Calculated properties

When gaseous Ti(C5Me5) (name: (pentamethylcyclopentadienyl)titanium) is calculated with G0W0@ωB97X-D3(BJ)//ωB97X-D3(BJ) (remark: not checked against measurements; a ground state's spin is unsure), the binding energy of occupied level 1 counted down from the HOMO, degenerate levels counted once is 5.5 eV, the binding energy of occupied level 2 counted down from the HOMO, degenerate levels counted once is 6.6 eV, the binding energy of occupied level 3 counted down from the HOMO, degenerate levels counted once is 7.1 eV, the binding energy of occupied level 4 counted down from the HOMO, degenerate levels counted once is 8.2 eV, the binding energy of occupied level 5 counted down from the HOMO, degenerate levels counted once is 11.8 eV and the binding energy of occupied level 6 counted down from the HOMO, degenerate levels counted once is 11.8 eV.

We ran G0W0@ωB97X-D3(BJ)//ωB97X-D3(BJ) on gaseous GeCl4 (name: germanium tetrachloride) and found that its binding energy of occupied level 1 counted down from the HOMO, degenerate levels counted once is 12.3 eV, its binding energy of occupied level 2 counted down from the HOMO, degenerate levels counted once is 12.8 eV, its binding energy of occupied level 3 counted down from the HOMO, degenerate levels counted once is 13.2 eV, its binding energy of occupied level 4 counted down from the HOMO, degenerate levels counted once is 15.0 eV and its binding energy of occupied level 5 counted down from the HOMO, degenerate levels counted once is 18.6 eV.

We ran G0W0@ωB97X-D3(BJ)//ωB97X-D3(BJ) on gaseous AuO (name: gold monoxide) (remark: not checked against measurements) and found that its binding energy of occupied level 1 counted down from the HOMO, degenerate levels counted once is 9.8 eV, its binding energy of occupied level 2 counted down from the HOMO, degenerate levels counted once is 10.2 eV, its binding energy of occupied level 3 counted down from the HOMO, degenerate levels counted once is 10.5 eV, its binding energy of occupied level 4 counted down from the HOMO, degenerate levels counted once is 10.5 eV, its binding energy of occupied level 5 counted down from the HOMO, degenerate levels counted once is 11.4 eV and its binding energy of occupied level 6 counted down from the HOMO, degenerate levels counted once is 12.1 eV.

When gaseous n-C4H10 (name: butane) is calculated with G0W0@ωB97X-D3(BJ)//ωB97X-D3(BJ), the binding energy of occupied level 1 counted down from the HOMO, degenerate levels counted once is 11.8 eV, the binding energy of occupied level 2 counted down from the HOMO, degenerate levels counted once is 12.0 eV, the binding energy of occupied level 3 counted down from the HOMO, degenerate levels counted once is 12.1 eV, the binding energy of occupied level 4 counted down from the HOMO, degenerate levels counted once is 12.8 eV, the binding energy of occupied level 5 counted down from the HOMO, degenerate levels counted once is 13.3 eV and the binding energy of occupied level 6 counted down from the HOMO, degenerate levels counted once is 14.6 eV.

When gaseous ReF4 (name: rhenium tetrafluoride) is calculated with G0W0@ωB97X-D3(BJ)//ωB97X-D3(BJ) (remark: not checked against measurements), the binding energy of occupied level 1 counted down from the HOMO, degenerate levels counted once is 11.1 eV, the binding energy of occupied level 2 counted down from the HOMO, degenerate levels counted once is 12.6 eV, the binding energy of occupied level 3 counted down from the HOMO, degenerate levels counted once is 14.7 eV, the binding energy of occupied level 4 counted down from the HOMO, degenerate levels counted once is 15.1 eV, the binding energy of occupied level 5 counted down from the HOMO, degenerate levels counted once is 15.4 eV and the binding energy of occupied level 6 counted down from the HOMO, degenerate levels counted once is 15.6 eV.

When gaseous HfCl4 (name: hafnium tetrachloride) is calculated with G0W0@ωB97X-D3(BJ)//ωB97X-D3(BJ) (remark: not checked against measurements), the binding energy of occupied level 1 counted down from the HOMO, degenerate levels counted once is 12.2 eV, the binding energy of occupied level 2 counted down from the HOMO, degenerate levels counted once is 12.9 eV, the binding energy of occupied level 3 counted down from the HOMO, degenerate levels counted once is 13.3 eV, the binding energy of occupied level 4 counted down from the HOMO, degenerate levels counted once is 13.6 eV, the binding energy of occupied level 5 counted down from the HOMO, degenerate levels counted once is 14.4 eV and the binding energy of occupied level 6 counted down from the HOMO, degenerate levels counted once is 25.1 eV.

When gaseous GeH2(CO) (name: carbonyldihydridogermanium) is calculated with G0W0@ωB97X-D3(BJ)//ωB97X-D3(BJ), the binding energy of occupied level 1 counted down from the HOMO, degenerate levels counted once is 9.0 eV, the binding energy of occupied level 2 counted down from the HOMO, degenerate levels counted once is 11.5 eV, the binding energy of occupied level 3 counted down from the HOMO, degenerate levels counted once is 13.9 eV, the binding energy of occupied level 4 counted down from the HOMO, degenerate levels counted once is 17.3 eV and the binding energy of occupied level 5 counted down from the HOMO, degenerate levels counted once is 18.6 eV.

We ran G0W0@ωB97X-D3(BJ)//ωB97X-D3(BJ) on gaseous LaCl2(NEtMe) (name: dichloro(ethylmethylamido)lanthanum) (remark: not checked against measurements) and found that its binding energy of occupied level 1 counted down from the HOMO, degenerate levels counted once is 8.6 eV, its binding energy of occupied level 2 counted down from the HOMO, degenerate levels counted once is 10.4 eV, its binding energy of occupied level 3 counted down from the HOMO, degenerate levels counted once is 10.9 eV, its binding energy of occupied level 4 counted down from the HOMO, degenerate levels counted once is 11.1 eV, its binding energy of occupied level 5 counted down from the HOMO, degenerate levels counted once is 11.2 eV and its binding energy of occupied level 6 counted down from the HOMO, degenerate levels counted once is 11.3 eV.

When gaseous Te(tBu)Cl (name: (tert-butyl)chlorotellurium) is calculated with G0W0@ωB97X-D3(BJ)//ωB97X-D3(BJ), the binding energy of occupied level 1 counted down from the HOMO, degenerate levels counted once is 8.0 eV.

When gaseous W(CO)2(N2) (name: dicarbonyl(dinitrogen)tungsten) is calculated with G0W0@ωB97X-D3(BJ)//ωB97X-D3(BJ) (remark: not checked against measurements), the binding energy of occupied level 1 counted down from the HOMO, degenerate levels counted once is 7.4 eV, the binding energy of occupied level 2 counted down from the HOMO, degenerate levels counted once is 7.6 eV, the binding energy of occupied level 3 counted down from the HOMO, degenerate levels counted once is 7.8 eV, the binding energy of occupied level 4 counted down from the HOMO, degenerate levels counted once is 13.8 eV, the binding energy of occupied level 5 counted down from the HOMO, degenerate levels counted once is 14.3 eV and the binding energy of occupied level 6 counted down from the HOMO, degenerate levels counted once is 14.8 eV.

When gaseous BH2(NH3) (name: amminedihydridoboron) is calculated with G0W0@ωB97X-D3(BJ)//ωB97X-D3(BJ) (remark: not checked against measurements), the binding energy of occupied level 1 counted down from the HOMO, degenerate levels counted once is 6.1 eV, the binding energy of occupied level 2 counted down from the HOMO, degenerate levels counted once is 11.2 eV, the binding energy of occupied level 3 counted down from the HOMO, degenerate levels counted once is 11.5 eV, the binding energy of occupied level 4 counted down from the HOMO, degenerate levels counted once is 12.8 eV, the binding energy of occupied level 5 counted down from the HOMO, degenerate levels counted once is 13.2 eV and the binding energy of occupied level 6 counted down from the HOMO, degenerate levels counted once is 17.3 eV.

We ran G0W0@ωB97X-D3(BJ)//ωB97X-D3(BJ) on gaseous Rh(EtCp)(cod) (name: (1,5-cyclooctadiene)(ethylcyclopentadienyl)rhodium) (remark: not checked against measurements) and found that its binding energy of occupied level 1 counted down from the HOMO, degenerate levels counted once is 6.9 eV, its binding energy of occupied level 2 counted down from the HOMO, degenerate levels counted once is 7.7 eV, its binding energy of occupied level 3 counted down from the HOMO, degenerate levels counted once is 8.2 eV, its binding energy of occupied level 4 counted down from the HOMO, degenerate levels counted once is 8.5 eV, its binding energy of occupied level 5 counted down from the HOMO, degenerate levels counted once is 8.6 eV and its binding energy of occupied level 6 counted down from the HOMO, degenerate levels counted once is 9.3 eV.

When gaseous InOI (name: iodooxoindium) is calculated with G0W0@ωB97X-D3(BJ)//ωB97X-D3(BJ), the binding energy of occupied level 1 counted down from the HOMO, degenerate levels counted once is 9.5 eV.

When gaseous GeCl (name: chlorogermylidyne radical) is calculated with G0W0@ωB97X-D3(BJ)//ωB97X-D3(BJ) (remark: not checked against measurements), the binding energy of occupied level 1 counted down from the HOMO, degenerate levels counted once is 7.5 eV, the binding energy of occupied level 2 counted down from the HOMO, degenerate levels counted once is 11.4 eV, the binding energy of occupied level 3 counted down from the HOMO, degenerate levels counted once is 11.9 eV, the binding energy of occupied level 4 counted down from the HOMO, degenerate levels counted once is 12.0 eV, the binding energy of occupied level 5 counted down from the HOMO, degenerate levels counted once is 12.3 eV and the binding energy of occupied level 6 counted down from the HOMO, degenerate levels counted once is 16.1 eV.

We ran G0W0@ωB97X-D3(BJ)//ωB97X-D3(BJ) on gaseous InH(NMe2) (name: (dimethylamido)hydridoindium) (remark: not checked against measurements) and found that its binding energy of occupied level 1 counted down from the HOMO, degenerate levels counted once is 7.8 eV, its binding energy of occupied level 2 counted down from the HOMO, degenerate levels counted once is 8.0 eV, its binding energy of occupied level 3 counted down from the HOMO, degenerate levels counted once is 10.3 eV, its binding energy of occupied level 4 counted down from the HOMO, degenerate levels counted once is 10.9 eV, its binding energy of occupied level 5 counted down from the HOMO, degenerate levels counted once is 12.8 eV and its binding energy of occupied level 6 counted down from the HOMO, degenerate levels counted once is 12.8 eV.

When gaseous AlMe(OH)2 (name: dihydroxo(methyl)aluminium) is calculated with G0W0@ωB97X-D3(BJ)//ωB97X-D3(BJ), the binding energy of occupied level 1 counted down from the HOMO, degenerate levels counted once is 11.2 eV.